First-principles data

AgNi2AsO6 (space group R3), Zn_{Ag} center, 1 in 4 by DFT (r2SCAN) -> substitution energy -3.3 eV
intermetallic Mg7In (space group C2/m), Ag_{In} center, 1 in 4 by PET-OMat-S (machine-learned potential) -> substitution energy 0.0 eV
Sc2GeSb2Te7 (space group P-3m1), Bi_{Te} center (next to 3 Sc), 1 in 21 by rVV10 (remark: doubtful) -> substitution energy 1.9 eV
titanium vanadium oxide Ti2VO6 (space group C222), Cr_{V} center, 1 in 4 by DFT-PBEsol -> substitution energy 1.8 eV
akimotoite (magnesium metasilicate) (space group R-3), Pt_{Mg} center, 1 in 8 by DFT-PBEsol -> substitution energy 8.1 eV
lanthanum aluminum telluride LaAlTe2 (space group Pm), P_{Te} center (next to 1 Al), 1 in 12 by r²SCAN+D4+SOC -> substitution energy 0.8 eV
6R-tantalum disulfide (space group R3m), Cr_{Ta} center (site 1 of 2), 1 in 8 by r²SCAN+rVV10 -> substitution energy 0.6 eV
intermetallic AgCuSn (space group F-43m), Pb_{Ag} center, 1 in 8 by DFT (LDA) (remark: doubtful: it includes the strain energy of another functional's geometry) -> substitution energy 0.1 eV
ordered Hf0.625Zr0.375C (space group P3m1), Ta_{Zr} center (site 2 of 3), 1 in 9 by DFT (r2SCAN) -> substitution energy 0.6 eV
Cu2PdGeSe4 (space group I-42m), Sb_{Se} center, 1 in 16 by r²SCAN+SOC (remark: doubtful: it includes the strain energy of another functional's geometry) -> substitution energy 0.6 eV
calcium yttrium hafnium arsenide CaY2HfAs4 (space group P2/m), Bi_{Ca} center, 1 in 4 by r²SCAN+SOC (remark: doubtful: it includes the strain energy of another functional's geometry) -> substitution energy 3.6 eV
LiBaAs (space group P-6m2), Y substituting for Ba, 1 in 8 by DFT (LDA) (remark: doubtful: it includes the strain energy of another functional's geometry) -> substitution energy 0.8 eV
intermetallic Sc3HfAl8 (space group R3m), Mg_{Sc} center (next to 12 Al, 1 Hf and 3 Sc), 1 in 12 by hybrid DFT (HSE06) -> substitution energy 1.6 eV
intermetallic MoAl4 (space group Cm), Sn_{Mo} center (10-fold site), 1 in 6 by r²SCAN+SOC (remark: doubtful: it includes the strain energy of another functional's geometry) -> substitution energy 3.0 eV
Ga4GeSb2Se (space group I-42m), S_{Sb} center, 1 in 10 by SCAN+rVV10 (remark: doubtful: it includes the strain energy of another functional's geometry) -> substitution energy -0.7 eV
intermetallic Zr5In2Sn (space group I4/mcm), Ge_{In} center, 1 in 8 by SG4 (remark: doubtful: it includes the strain energy of another functional's geometry) -> substitution energy -1.7 eV